Calculated properties

GaN, K-on-Ga substitution, charge +1, spin 3/2, about Cs symmetry, nucleus: Ga with 4 N at 1.93 to 1.95 Å, 1.95 Å from the atom with the most spin, mean of 2 alike by DD-PBE0 on HSE06 geometries (remark: a state with opposed spins is lower; the ground state is unsure; the isotropic part lacks core polarization) -> A_iso(⁶⁹Ga) -28.4 MHz, Ga-69 dipolar hyperfine constant A_dip (A∥ = A_iso + 2A_dip) 0.46 MHz
β-Ga2O3, Sr-on-Ga substitution, charge 0, spin 1/2, on the Ga site with 6 O at a mean 2.00 Å, about C1 symmetry, nucleus: Ga with 4 O at 1.81 to 1.90 Å, 1.9 Å from the atom with the most spin by DD-PBE0 on HSE06 geometries (remark: a lower, rearranged state exists; the isotropic part lacks core polarization) -> A_iso(⁶⁹Ga) -61.4 MHz, Ga-69 dipolar hyperfine constant A_dip (A∥ = A_iso + 2A_dip) 1.25 MHz